Calculated properties

Crystal & Symmetry & Case & Functional & Remark & Result \\
\hline
(100)-oriented AgZnPS4 surface & I-4, tetragonal & film 8.5 angstroms in thickness & r²SCAN & - & electron affinity 3.52 eV \\
(11-20)-oriented AlB3N4 surface & R3m, rhombohedral & film 5.4 angstroms in thickness & GGA-PBEsol & - & surface energy γ 0.71 J m⁻² \\
La2PdCuGe2 & P-6m2, hexagonal & - & HSE & - & theoretical electronic band gap 0.00 eV \\
(11-20)-oriented NaNiO6I surface & P312, trigonal & film 9.9 angstroms in thickness & GGA-PBEsol & - & surface energy γ 1.20 J m⁻² \\
stibnite antimony trisulfide & Pnma, orthorhombic & Pd substituting for Sb (3-fold site), substituted fraction x = 1/16 & MS1 & doubtful: the moment doesn't fit the electron count, so bands are partly filled on this k-mesh & total spin moment ms of the cell 0.815 μ_B; largest local magnetic moment (spin contribution) 0.079 μ_B \\
Pt4CuAl3 & C2/m, monoclinic & Sn substituting for Al (next to 4 Al and 8 Pt), substituted fraction x = 1/12 & r²SCAN & - & substitution energy E_sub 2.61 eV \\
(010)-oriented Hg2Zn3S4Se surface & Cm, monoclinic & film 3.9 angstroms in thickness & HSE & - & ionisation energy 6.45 eV \\
Ru2NiCu5 & P3m1, trigonal & - & vdW-DF2 & - & density of states within about 0.2 eV of the Fermi energy 0.812 states/eV per atom \\
(110)-oriented Mg5ZnO6 surface & P-4m2, tetragonal & film 7.9 angstroms in thickness & GGA-PBEsol & - & electron affinity 3.13 eV \\
Rb4KF5 & I4/mmm, tetragonal & - & HSE & - & E_f -2.73 eV/atom \\
(001)-oriented Pd6CuAl2 surface & Fmmm, orthorhombic & film 12.1 angstroms in thickness & GGA-PBEsol & - & density of states within about 0.2 eV of the Fermi energy 0.295 states/eV per atom \\
(11-20)-oriented SnGe3 surface & R-3, rhombohedral & film 15.5 angstroms in thickness & r²SCAN & - & density of states within about 0.2 eV of the Fermi energy 0.296 states/eV per atom \\